DFT results

| crystal | symmetry | case | functional | remark | result | experimental value |
|---|---|---|---|---|---|---|
| BaPdSn3 | I4mm | Pd 3d core level, reference: palladium, in space group 225 | r²SCAN | - | Fermi-level-referenced binding energy (BE) 336.60 eV; core-level shift 1.52 eV; initial-state contribution to the core-level shift 0.78 eV; screening contribution to ΔE$_B$ 0.74 eV | - |
| defect chalcopyrite Al$_2$HgS$_4$ | - | at 300 K | r²SCAN | - | median phonon MFP for thermal transport 68 nm; v$_{median}$ of heat-carrying phonons 2.0 km s⁻¹; median heat-carrier lifetime 36 ps | - |
| CaBaSi | Pnma | conduction electrons | r2SCAN + spin-orbit coupling | The undoped crystal's own electrons and holes change the coefficient by 10 μV/K or more up to 10¹⁸ per cm³ at 600 K and up to 10¹⁹ at 900 K, and the second set's often at heavier doping and lower temperature too. Those values hang on the gap, and on giving electrons and holes the same relaxation time. r2SCAN usually makes a gap too narrow. HSE06 gives these bands a gap of 0.68 eV | Seebeck coefficient at 300 K and a carrier concentration of 1e+18 cm⁻³ -359 uV/K; Seebeck coefficient at 300 K and a carrier concentration of 1e+19 cm⁻³ -176 uV/K; Seebeck coefficient at 300 K and a carrier concentration of 1e+20 cm⁻³ -62 uV/K; Seebeck coefficient at 300 K and a carrier concentration of 1e+21 cm⁻³ -29 uV/K | - |
| Li4TiO4 | Cmcm | holes | r2SCAN + spin-orbit coupling | - | Seebeck coefficient at 300 K and a carrier concentration of 1e+18 cm⁻³ 800 uV/K; Seebeck coefficient at 300 K and a carrier concentration of 1e+19 cm⁻³ 601 uV/K; Seebeck coefficient at 300 K and a carrier concentration of 1e+20 cm⁻³ 404 uV/K; Seebeck coefficient at 300 K and a carrier concentration of 1e+21 cm⁻³ 211 uV/K | - |
| Mg2TeSe | Cm | - | r²SCAN | - | index of refraction (polarization at polar angle 36° from z, azimuth 180° from x) 2.161; refractive index for light polarized along the b axis 2.162; index of refraction (polarization at polar angle 54° from z, azimuth 0° from x) 2.163 | - |
| europium thioaluminate | Cccm | - | r2SCAN and HSE06 | - | strongest IR peak position 396 cm-1; maximum IR mode intensity 891 km/mol; total intensity of the IR-active modes 2810 km/mol; highest polar LO phonon frequency 517 cm-1 | - |
| manganese(II) niobate | Pbcn | - | r2SCAN+U and HSE06 | - | low-frequency dielectric constant 22.7 | static permittivity 22.4 (ceramic, microwave frequency) |
| MgCaSrAs$_2$ | Cmc2$_1$ | - | r2SCAN+rVV10 | - | max. phonon frequency 327 cm-1; frequency of the highest longitudinal optical (LO) mode at the Γ point 322 cm-1; average phonon frequency 162 cm-1; Debye temperature θ$_D$ from the average phonon frequency 311 K; largest gap in the vibrational density of states (VDOS) 6 cm-1; energy of zero-point lattice vibrations 30.1 meV/atom | - |
| HoOF | R-3m | at 300 K | r²SCAN | - | median phonon MFP for thermal transport 22 nm; v$_{median}$ of heat-carrying phonons 2.8 km s⁻¹; median heat-carrier lifetime 7.9 ps | - |
| Au$_2$BaSiSe$_4$ | I222 | - | r2SCAN and r2SCAN+rVV10 | - | low-frequency dielectric constant 12.6 | - |
| PdNa$_2$C$_2$ | P$\bar{3}$m1 | conduction electrons | r2SCAN + spin-orbit coupling | The undoped crystal's own electrons and holes change the coefficient by 10 μV/K or more up to 10¹⁸ per cm³ at 900 K, and the second set's often at heavier doping and lower temperature too. Those values hang on the gap, and on giving electrons and holes the same relaxation time. r2SCAN usually makes a gap too narrow. HSE06 gives these bands a gap of 1.49 eV | Seebeck coefficient at 300 K and a carrier concentration of 1e+18 cm⁻³ -429 uV/K; Seebeck coefficient at 300 K and a carrier concentration of 1e+19 cm⁻³ -237 uV/K; Seebeck coefficient at 300 K and a carrier concentration of 1e+20 cm⁻³ -83 uV/K; Seebeck coefficient at 300 K and a carrier concentration of 1e+21 cm⁻³ -22 uV/K | - |
| AgGaSiSe4 | I-4 | at 300 K | r2SCAN+rVV10 | - | median phonon MFP for thermal transport 55 nm; v$_{median}$ of heat-carrying phonons 1.8 km s⁻¹; median heat-carrier lifetime 27 ps | - |
| HgAg$_2$SiSe$_2$S$_2$ | C2 | - | r²SCAN | - | distance between the nearest silicon and sulfur atoms 2.13 Å; distance between the nearest silicon and selenium atoms 2.30 Å; distance between the nearest silver and sulfur atoms 2.50 Å; distance between the nearest mercury and selenium atoms 2.65 Å | - |
| VPdF$_6$ | P$\bar{1}$ | at 300 K | r2SCAN+U | - | κ$_L$ 5.2 W m⁻¹ K⁻¹; isotopically pure κ$_{ph}$ 5.2 W m⁻¹ K⁻¹; lattice thermal conductivity including grain-boundary scattering (100 nm grains) 3.7 W m⁻¹ K⁻¹; phonon thermal diffusivity 1.9 mm²/s; constant-volume heat capacity 2.67 MJ/(m³ K); heat-capacity-weighted relative anharmonic linewidth (% of phonon frequency) 3.3 | - |
| HfCoLa$_2$O$_6$ | P2$_1$/c | at 600 K | r2SCAN+U | - | a-axis κ$_{ph}$ within one 100 nm crystallite 1.9 W m⁻¹ K⁻¹; intragrain lattice thermal conductivity along b for a grain size of 100 nm 1.6 W m⁻¹ K⁻¹; lattice thermal conductivity along the c axis within a single 100 nm grain 1.8 W m⁻¹ K⁻¹ | - |
| ordered BaTe$_{0.5}$Se$_{2.5}$ | Cm | conduction electrons | HSE06 + spin-orbit coupling | - | Seebeck coefficient at 900 K and a carrier concentration of 1e+18 cm⁻³ -558 uV/K; Seebeck coefficient at 900 K and a carrier concentration of 1e+19 cm⁻³ -388 uV/K; Seebeck coefficient at 900 K and a carrier concentration of 1e+20 cm⁻³ -221 uV/K; Seebeck coefficient at 900 K and a carrier concentration of 1e+21 cm⁻³ -115 uV/K | - |